DFT results

When antipolar Pbca-ZrO$_2$ with 6.25% of the host cations replaced by germanium (in-plane lattice fixed to the polar phase's (001) plane at 0% biaxial strain, most stable orientation of this phase, one Zr$_{30}$Ge$_2$O$_{64}$ special quasirandom structure) is calculated with DFT-LDA (remark: not checked against measurements), the energy relative to the polar Pca21 film is 10.9 meV per formula unit.
We ran DFT-LDA on HfO$_2$:Ca (Pca2₁, 3.12% cation-site substitution, 1.56% of O sites vacant for charge balance) (in-plane lattice fixed to the polar phase's (111) plane at -3% biaxial strain, most stable orientation of this phase, one Hf$_{31}$CaO$_{63}$ special quasirandom structure) (remark: not checked against measurements) and found that its energy relative to the polar Pca21 film is -0.5 meV per formula unit.
When antipolar orthorhombic (Pbca) Hf0.5Zr0.5O2 with Ce on 6.25% of the cation sites (clamped to the polar phase's (001) plane at +2% biaxial strain, in its own lowest orientation, one quasi-random Hf15Zr15Ce2O64 cell) is calculated with DFT-LDA (remark: not checked against measurements), the energy relative to the polar Pca21 film is -19.0 meV per formula unit.
We ran HSE06 on r²SCAN+rVV10 geometries on monoclinic (P21/c) Hf0.5Zr0.5O2 (clamped to the polar phase's (001) plane at -2% biaxial strain, in its own lowest orientation, one quasi-random Hf16Zr16O64 cell) (remark: not checked against measurements) and found that its energy relative to the polar Pca21 film is -52.9 meV per formula unit.
We ran DFT-LDA on antipolar orthorhombic (Pbca) Hf0.5Zr0.5O2 with Gd on 6.25% of the cation sites and compensating vacancies on 1.56% of the O sites (clamped to the polar phase's (111) plane at -1% biaxial strain, in its own lowest orientation, one quasi-random Hf15Zr15Gd2O63 cell) (remark: not checked against measurements) and found that its energy relative to the polar Pca21 film is -11.3 meV per formula unit.
When orthorhombic Pca2₁ ZrO$_2$ (on a (001) polar-phase template at +3% epitaxial strain, each phase in its own minimum-energy orientation) is calculated with DFT (PBEsol) (remark: not checked against measurements), the energy relative to the polar Pca21 film is -18.0 meV per formula unit.
We ran DFT (PBEsol) on polar orthorhombic (Pca21) Hf0.5Zr0.5O2 with Y on 6.25% of the cation sites and compensating vacancies on 1.56% of the O sites (clamped to the polar phase's (001) plane at 0% biaxial strain, in its own lowest orientation, one quasi-random Hf15Zr15Y2O63 cell) (remark: not checked against measurements) and found that its energy relative to the polar Pca21 film is 0.0 meV per formula unit.
When Sc-doped antipolar orthorhombic Pbca Hf$_{0.5}$Zr$_{0.5}$O$_2$ with 6.25% Sc on the cation sites and 1.56% charge-compensating O vacancies on the O sites (in-plane lattice fixed to the polar phase's (001) plane at -1% biaxial strain, most stable orientation of this phase, one Hf$_{15}$Zr$_{15}$Sc$_2$O$_{63}$ special quasirandom structure) is calculated with DFT (PBEsol) (remark: not checked against measurements), the energy relative to the polar Pca21 film is -15.8 meV per formula unit.
When HfO$_2$:Al (Pca2₁, 6.25% cation-site substitution, 1.56% of O sites vacant for charge balance) (in-plane lattice fixed to the polar phase's (111) plane at -2% biaxial strain, most stable orientation of this phase, one Hf$_{30}$Al$_2$O$_{63}$ special quasirandom structure) is calculated with DFT (PBEsol) (remark: not checked against measurements; the polar phase is strongly distorted; the best-oriented polar phase is strongly distorted), the energy relative to the polar Pca21 film is 0.0 meV per formula unit.
We ran HSE06 on r²SCAN+rVV10 geometries on Mg-doped antipolar orthorhombic Pbca HfO$_2$ with 3.12% Mg on the cation sites and 1.56% charge-compensating O vacancies on the O sites (in-plane lattice fixed to the polar phase's (111) plane at 0% biaxial strain, most stable orientation of this phase, one Hf$_{31}$MgO$_{63}$ special quasirandom structure) (remark: not checked against measurements) and found that its energy relative to the polar Pca21 film is -10.5 meV per formula unit.
When Ga-doped antipolar orthorhombic Pbca Hf$_{0.5}$Zr$_{0.5}$O$_2$ with 6.25% Ga on the cation sites and 1.56% charge-compensating O vacancies on the O sites (in-plane lattice fixed to the polar phase's (001) plane at -3% biaxial strain, most stable orientation of this phase, one Hf$_{15}$Zr$_{15}$Ga$_2$O$_{63}$ special quasirandom structure) is calculated with DFT-LDA (remark: not checked against measurements), the energy relative to the polar Pca21 film is -75.4 meV per formula unit.
We ran HSE06 on r²SCAN+rVV10 geometries on Pca2₁ Hf$_{0.5}$Zr$_{0.5}$O$_2$ with 6.25% Ge on the cation sites (in-plane lattice fixed to the polar phase's (001) plane at -2% biaxial strain, most stable orientation of this phase, one Hf$_{15}$Zr$_{15}$Ge$_2$O$_{64}$ special quasirandom structure) (remark: not checked against measurements) and found that its energy relative to the polar Pca21 film is -16.1 meV per formula unit.
We ran DFT-LDA on monoclinic (P21/c) ZrO2 with Sc on 6.25% of the cation sites and compensating vacancies on 1.56% of the O sites (clamped to the polar phase's (001) plane at -1% biaxial strain, in its own lowest orientation, one quasi-random Zr30Sc2O63 cell) (remark: not checked against measurements) and found that its energy relative to the polar Pca21 film is -29.1 meV per formula unit.
We ran DFT-LDA on tetragonal (P42/nmc) ZrO2 with Al on 6.25% of the cation sites and compensating vacancies on 1.56% of the O sites (clamped to the polar phase's (111) plane at +2% biaxial strain, in its own lowest orientation, one quasi-random Zr30Al2O63 cell) (remark: the same calculation in r2SCAN+rVV10 missed its lab check; the polar phase is strongly distorted; the tetragonal cell is distorted, and is tetragonal only on average) and found that its energy relative to the polar Pca21 film is -3.6 meV per formula unit.
We ran r²SCAN+rVV10 on Ba:HfO$_2$ in the non-polar Pbcn phase, with Ba on 3.12% of cation sites and compensating V_O on 1.56% of O sites (in-plane lattice fixed to the polar phase's (001) plane at -1% biaxial strain, most stable orientation of this phase, one Hf$_{31}$BaO$_{63}$ special quasirandom structure) (remark: not checked against measurements) and found that its energy relative to the polar Pca21 film is 64.7 meV per formula unit.
We ran r²SCAN+rVV10 on antipolar orthorhombic (Pbca) HfO2 (clamped to the polar phase's (001) plane at +1% biaxial strain, in its own lowest orientation) (remark: not checked against measurements) and found that its energy relative to the polar Pca21 film is -22.5 meV per formula unit.
When monoclinic Hf$_{0.5}$Zr$_{0.5}$O$_2$, space group P21/c, doped with lanthanum (6.25% of cation sites) and containing 1.56% compensating oxygen vacancies (in-plane lattice fixed to the polar phase's (001) plane at +1% biaxial strain, most stable orientation of this phase, one Hf$_{15}$Zr$_{15}$La$_2$O$_{63}$ special quasirandom structure) is calculated with HSE06 on r²SCAN+rVV10 geometries (remark: not checked against measurements), the energy relative to the polar Pca21 film is -30.6 meV per formula unit.
We ran HSE06 on r²SCAN+rVV10 geometries on t-phase ZrO$_2$ (P42/nmc) with 3.12% Mg (cation-site basis) and 1.56% compensating O vacancies (O-site basis) (in-plane lattice fixed to the polar phase's (001) plane at -2% biaxial strain, most stable orientation of this phase, one Zr$_{31}$MgO$_{63}$ special quasirandom structure) (remark: the same calculation in r2SCAN+rVV10 missed its lab check) and found that its energy relative to the polar Pca21 film is 12.1 meV per formula unit.
When P42/nmc HfO$_2$ containing 3.12% uncompensated V_O per O site (lattice-matched to the (111) plane of the polar phase at -2% biaxial strain, in its own lowest-energy orientation, Hf$_{32}$O$_{62}$ supercell) is calculated with DFT (r2SCAN) (remark: the same calculation in r2SCAN+rVV10 missed its lab check; the tetragonal cell is distorted, and is tetragonal only on average), the energy relative to the polar Pca21 film is 28.8 meV per formula unit.
When Pca2₁ Hf$_{0.5}$Zr$_{0.5}$O$_2$ with 6.25% Ti on the cation sites (in-plane lattice fixed to the polar phase's (001) plane at -1% biaxial strain, most stable orientation of this phase, one Hf$_{15}$Zr$_{15}$Ti$_2$O$_{64}$ special quasirandom structure) is calculated with r²SCAN+rVV10 (remark: not checked against measurements), the energy relative to the polar Pca21 film is 0.0 meV per formula unit.
We ran HSE06 on r²SCAN+rVV10 geometries on monoclinic (P21/c) Hf0.5Zr0.5O2 with Al on 6.25% of the cation sites and compensating vacancies on 1.56% of the O sites (clamped to the polar phase's (001) plane at +2% biaxial strain, in its own lowest orientation, one quasi-random Hf15Zr15Al2O63 cell) (remark: not checked against measurements) and found that its energy relative to the polar Pca21 film is -88.3 meV per formula unit.
When monoclinic Hf$_{0.5}$Zr$_{0.5}$O$_2$, space group P21/c, doped with calcium (3.12% of cation sites) and containing 1.56% compensating oxygen vacancies (in-plane lattice fixed to the polar phase's (001) plane at -1% biaxial strain, most stable orientation of this phase, one Zr$_{16}$Hf$_{15}$CaO$_{63}$ special quasirandom structure) is calculated with HSE06 on r²SCAN+rVV10 geometries (remark: not checked against measurements), the energy relative to the polar Pca21 film is -45.1 meV per formula unit.
We ran DFT-LDA on monoclinic ZrO$_2$, space group P21/c, doped with strontium (3.12% of cation sites) and containing 1.56% compensating oxygen vacancies (in-plane lattice fixed to the polar phase's (001) plane at -3% biaxial strain, most stable orientation of this phase, one Zr$_{31}$SrO$_{63}$ special quasirandom structure) (remark: not checked against measurements) and found that its energy relative to the polar Pca21 film is -12.7 meV per formula unit.
When monoclinic P21/c HfO$_2$ doped with 6.25% Ce on the cation sites (in-plane lattice fixed to the polar phase's (001) plane at -1% biaxial strain, most stable orientation of this phase, one Hf$_{30}$Ce$_2$O$_{64}$ special quasirandom structure) is calculated with DFT (r2SCAN) (remark: not checked against measurements), the energy relative to the polar Pca21 film is -35.0 meV per formula unit.